DFT results

Crystal, Case, Method, Remark, Result
gas-phase ligand-exchange reaction MoOCl₄ + AlH(CH₃)₂ → MoH(O)Cl₃ + Al(CH₃)₂Cl, -, CCSD(T)//ωB97X-D3(BJ), not checked against measurements, enthalpy of reaction at 298 K -124.5 kJ mol⁻¹
gas-phase reaction Ta(OMe)5 + SiH4 → TaH(OMe)4 + SiH3(OMe), -, CCSD(T)//PBE0-D3(BJ), not checked against measurements, reaction enthalpy at 298 K 50.4 kJ mol⁻¹
the gas-phase reaction Si(CH3)3(OC(CH3)(CHC(CH3)(O))) → Si(CH3)3(OH) + CH3C(O)CHCCH2, -, optB88-vdW//PBE0-D3(BJ), not checked against measurements, reaction enthalpy at 298 K 122.5 kJ mol⁻¹
gas-phase conversion of NbI₅ to NbClI₄ via protonolysis by HCl with release of HI, -, PBE0-D3(BJ)//ωB97X-D3(BJ), the same calculation in ωB97M-V missed its lab check on transition metals' reaction enthalpies, enthalpy of reaction at 298 K -4.5 kJ mol⁻¹
gas-phase reaction TiMe4 + NH3 → TiMe3(NH2) + CH4, -, ωB97M-V//PBE0-D3(BJ), not checked against measurements, reaction enthalpy at 298 K -109.9 kJ mol⁻¹; Gibbs free energy of reaction at 298 K and 1 bar -116 kJ mol⁻¹; Gibbs free energy of reaction at 500 K and 1 bar -121 kJ mol⁻¹; Gibbs free energy of reaction at 700 K and 1 bar -124 kJ mol⁻¹
gas-phase reaction SiCl2I2 → SiCl2 + I2, -, rev-vdW-DF2//PBE0-D3(BJ), not checked against measurements, reaction enthalpy at 298 K 250.4 kJ mol⁻¹
gas-phase reaction HfCl4 + Si(NH2)(OSiH3)3 → Hf(NH2)Cl3 + SiCl(OSiH3)3, second reactant: a molecular model of an amino group on oxide; surface modeled: silicon oxynitride, ωB97M-V//ωB97X-D3(BJ), "not checked against measurements; the pair has a much lower bound form, so the molecule may stay on the site instead", enthalpy of reaction at 298 K 45.1 kJ mol⁻¹; Gibbs free energy of reaction at 100 °C and 1 bar 27.6 kJ mol⁻¹; Gibbs free energy of reaction at 200 °C and 1 bar 23.5 kJ mol⁻¹; Gibbs free energy of reaction at 300 °C and 1 bar 19.3 kJ mol⁻¹; Gibbs free energy of reaction at 400 °C and 1 bar 15.3 kJ mol⁻¹
gas-phase reaction AlCpI2 → AlI2 + Cp, -, ωB97M-V//PBE0-D3(BJ), not checked against measurements, reaction enthalpy at 298 K 330.5 kJ mol⁻¹
gas-phase reaction Ru(C6H6)(chd) → Ru(chd) + C6H6, "chd: 1,3-cyclohexadiene", RPBE//PBE0-D3(BJ), not checked against measurements, reaction enthalpy at 298 K 229.2 kJ mol⁻¹
gas-phase ligand exchange WH2Cp2 + Al(CH3)2Cl → WHCp2Cl + AlH(CH3)2, -, ωB97M-V//ωB97X-D3(BJ), not checked against measurements, enthalpy of reaction at 298 K 106.4 kJ mol⁻¹; Gibbs free energy of reaction at 100 °C and 1 bar 106.0 kJ mol⁻¹; Gibbs free energy of reaction at 200 °C and 1 bar 105.9 kJ mol⁻¹; Gibbs free energy of reaction at 300 °C and 1 bar 105.8 kJ mol⁻¹; Gibbs free energy of reaction at 400 °C and 1 bar 105.7 kJ mol⁻¹
gas-phase reaction Hf(OtBu)4 + H2S → Hf(OtBu)3(SH) + tBuOH, -, ωB97M(2)//PBE0-D3(BJ), not checked against measurements, reaction enthalpy at 298 K 37.4 kJ mol⁻¹
gas-phase reaction CH3CH2CHCH2 → CH3CHCHCH2 + H, -, r2SCAN-D4//PBE0-D3(BJ), not checked against measurements, reaction enthalpy at 298 K 321.2 kJ mol⁻¹
gas-phase reaction Ti(vinyl)(OMe)3 → TiH(OMe)3 + C2H2, -, CCSD(T)//PBE0-D3(BJ), not checked against measurements, reaction enthalpy at 298 K 173.3 kJ mol⁻¹
the gas-phase insertion WOCl4 + SiCl2 → WO(SiCl3)Cl3, -, ωB97M-V//ωB97X-D3(BJ), this method missed its lab check on transition metals' reaction enthalpies, enthalpy of reaction at 298 K -159.8 kJ mol⁻¹; Gibbs free energy of reaction at 100 °C and 1 bar -95.9 kJ mol⁻¹; Gibbs free energy of reaction at 200 °C and 1 bar -77.9 kJ mol⁻¹; Gibbs free energy of reaction at 300 °C and 1 bar -60.0 kJ mol⁻¹; Gibbs free energy of reaction at 400 °C and 1 bar -42.2 kJ mol⁻¹
gas-phase reaction Zn(N(CH3)2)(C2H5) → ZnH(N(CH3)2) + C2H4, -, CCSD(T)//PBE0-D3(BJ), not checked against measurements, reaction enthalpy at 298 K 105.6 kJ mol⁻¹
gas-phase reaction CH3Cl → CH3 + Cl, -, ωB97M-V//PBE0-D3(BJ), -, reaction enthalpy at 298 K 353.4 kJ mol⁻¹
gas-phase reaction GeMe3(OEt) → GeMe3(OH) + C2H4, -, r2SCAN-D4//PBE0-D3(BJ), not checked against measurements, reaction enthalpy at 298 K 63.5 kJ mol⁻¹
gas-phase reaction MoCl5 + Si(OH)2(OSiH3)2 → Mo(OSi(OH)(OSiH3)2)Cl4 + HCl, second reactant: a molecular model of a geminal silanol; surface modeled: silica, ωB97M-V//ωB97X-D3(BJ), not checked against measurements, enthalpy of reaction at 298 K -55.6 kJ mol⁻¹; Gibbs free energy of reaction at 100 °C and 1 bar -33.9 kJ mol⁻¹; Gibbs free energy of reaction at 200 °C and 1 bar -27.5 kJ mol⁻¹; Gibbs free energy of reaction at 300 °C and 1 bar -21.1 kJ mol⁻¹; Gibbs free energy of reaction at 400 °C and 1 bar -14.6 kJ mol⁻¹
the gas-phase addition MoO2I2 + N2H4 → MoO(NH2NH)(OH)I2, -, PW6B95-D3(BJ)//ωB97X-D3(BJ), not checked against measurements, enthalpy of reaction at 298 K -50.1 kJ mol⁻¹
gas-phase reaction CH2NH → CHNH + H, -, ωB97M-V//PBE0-D3(BJ), not checked against measurements, reaction enthalpy at 298 K 399.8 kJ mol⁻¹
the gas-phase reaction SiH3Br → SiH3 + Br, -, r2SCAN-D4//PBE0-D3(BJ), not checked against measurements, reaction enthalpy at 298 K 373.8 kJ mol⁻¹
gas-phase reaction MoO2(acac)2 → MoO2(CH3C(O)CHC(CH2)O) + Hacac, "Hacac: acetylacetone (enol), acac: acetylacetonate", optB88-vdW//PBE0-D3(BJ), not checked against measurements, reaction enthalpy at 298 K 189.0 kJ mol⁻¹
gas-phase reaction Mo(N(CH3)2)4 → Mo(N(CH3)2)3(CH3N) + CH3, -, r2SCAN+rVV10//PBE0-D3(BJ), not checked against measurements, reaction enthalpy at 298 K 141.8 kJ mol⁻¹
gas-phase reaction SeH(OH) → Se + H2O, -, ωB97M-V//PBE0-D3(BJ), not checked against measurements, reaction enthalpy at 298 K 74.9 kJ mol⁻¹; Gibbs free energy of reaction at 298 K and 1 bar 44 kJ mol⁻¹; Gibbs free energy of reaction at 500 K and 1 bar 23 kJ mol⁻¹; Gibbs free energy of reaction at 700 K and 1 bar 2 kJ mol⁻¹